According to r2SCAN+rVV10, the reaction Si-O + HBr → Si-Br + H-O of one molecule with one Si-O bond in bridged organosilica glass (SiCOH) with 25% CH2 and 75% O bridges (simulated as Si32C16O48H32) (at one typical 1.62 Å bond of the attacked SiO4 unit, leaving O shared by 2 Si with a bond angle of 144°, product-state values) (remark: the glass is a bond-switching model; the attacked bond doesn't fully break) has an attacked-Si Bader charge of 3.16 e, a leaving O Bader charge of -1.52 e, a Bader charge on the Br atom of the molecule of -0.70 e and a Bader charge on the transferred H atom of 0.68 e.
At the r2SCAN-D4/SMD//B3LYP-D4 level, the breaking of the Si–N bond by aqueous HF in a Si(OSiH3)3-NHSiH3 cluster representing silicon oxynitride (3 additional explicit water molecules, 1 M etchant, associative mechanism) (remark: this method missed its lab check; ωB97M-V's Si-N barriers are far below those from measured etch rates) shows a Gibbs energy of activation at 25 °C taken as the largest increase from the reactants or any preceding minimum of 51.5 kJ mol⁻¹ and a lg(k/s⁻¹) per bond from Eyring theory at 25 °C and c(etchant) = 1 mol/L of 3.8.
According to PBE0-D3(BJ), the gas-phase reaction Rh(EtCp)(C2H4)2 → Rh(C2H4)2 + EtCp has a shortest Rh-C bond length to the leaving ligand in the reactant of 2.195 Å, a d_max(Rh-C) to the leaving ligand in the reactant of 2.280 Å, a Σ(Wiberg-Mayer bond orders) to the leaving ligand of 1.10, a Σq_Bader over the atoms of the leaving ligand, reactant state of -0.20 e and a vertical electronic dissociation energy (unrelaxed fragments) of 424 kJ mol⁻¹.
At the CCSD(T)//ωB97X-D3(BJ) level, gaseous GaH2(NEtMe) (name: (ethylmethylamido)dihydridogallium) (remark: not checked against measurements) shows an adiabatic ionization energy of 7.92 eV.
At the ωB97X-D3(BJ) level, the gas-phase reaction Al(CH3CH(CH3)O)(CH3)2 + Si(OCH3)(OSiH3)3 → Al(OSi(OSiH3)3)(CH3CH(CH3)O)(CH3) + C2H6 (second reactant: a molecular model of a methoxy group; surface modeled: silica) (remark: the new group bends back onto the metal, which a surface may not allow) shows a length of the new aluminum–oxygen bond in the first reaction product of 1.72 Å, a Mayer bond order of the first product's new aluminum–oxygen bond of 1.05 and a first product's Hirshfeld charge on aluminum of 0.58 e.
At the r2SCAN with HSE06 band edges level, As(O) in B-Nb2O5 (occupying 8f with 2 Nb neighbours at an average 1.94 Å) (remark: a lower state may be missing; such peaks were too low in GaN; this method missed its lab check on levels) shows an emission maximum assuming radiative hole capture by a center of charge -1 of 2.23 eV.
According to r2SCAN+rVV10, the reaction AcOH → C2H3O2* + H* (by C-H scission; AcOH = acetic acid) on clean (111) surface of copper (0.88 nm² periodic slab model) has a Bader charge of the reacting Cu atom at the transition state of 0.15 e, a Bader charge of the reacting C atom at the transition state of -0.14 e and a Bader charge of the reacting H atom at the transition state of -0.11 e.
According to HSE06 on r2SCAN geometries, an O atom (neighbours Zn at 1.98 Å (which has 4 O), In at 2.18 Å (6 O), In at 2.19 Å (5 O), Zn at 2.29 Å (4 O); 2.3 Å from the defect) at interstitial H (charge 0; as H on metal; nearest metals Zn at 1.7 Å, Zn at 1.8 Å, In at 3.0 Å, In at 3.1 Å and Zn at 3.2 Å) in amorphous oxide of In and Zn in the atomic ratio 1:1 (remark: a learned potential made the glass; the structure isn't a minimum in HSE06; this form is never the stable one in HSE06) has an isotropic ¹⁷O hyperfine constant a_iso of -27.3 MHz, a ¹⁷O HFC tensor principal value of least magnitude of -2.8 MHz, a principal ¹⁷O hyperfine coupling constant of intermediate magnitude of -2.9 MHz and a largest-magnitude principal value of the ¹⁷O hyperfine tensor of -76.3 MHz.
According to DD-r2SCAN, Sb(Si) in β-Si3N4 (total magnetization (μB): 1 for q = -2, 0 for q = -3) (remark: it has rearranged away from the named sites) has a (-3/-2) CTL above the VBM of 5.86 eV and a (-3/-2) CTL below the CBM of 1.09 eV.
At the r2SCAN+rVV10 level, t-phase Hf0.5Zr0.5O2 (P42/nmc) doped with 6.25% Gd (cation-site basis) and 3.12% F (anion-site basis) (unstressed, disorder represented by a single Hf15Zr15Gd2O62F2 quasirandom cell) shows an average AIM (Bader) charge of Gd of 2.23 e, an average AIM (Bader) charge of Hf of 2.73 e, an average AIM (Bader) charge of Zr of 2.70 e, an average AIM (Bader) charge of O of -1.36 e and an average AIM (Bader) charge of F of -0.81 e.
According to harmonic transition-state theory on optB88-vdW//rev-vdW-DF2, the bond-breaking step NH3* → NH2* + hydrogen adatom on molybdenum (110) with a preadsorbed (CH3)3CN density of 2.9 nm⁻² (periodic surface cell of 1.75 square nanometres) (remark: the same calculation in rev-vdW-DF2 missed its lab check on clean surfaces' barriers; any barrier to entering the layer is left out) has a log10 of the unblocked reaction probability per gas-surface encounter at 300 °C (no blocking by the layer) of -1.4.
According to HSE06 on r2SCAN+rVV10 geometries, 2H-WS2 (space group P63/mmc) with Ta replacing 4.17% of the W atoms (7.7×10²⁰ cm⁻³) (non-SOC calculation, bulk layered phase, ordered array of charge-neutral dopants, undoped lattice constants from r2SCAN+rVV10) (remark: not checked against measurements) has an energy of the conduction valley at 0.25 of the way from K to H relative to the band edge (undoped host) of 0.122 eV and a change on doping in the energy of the conduction valley at 0.25 of the way from K to H relative to the band edge of 0.021 eV.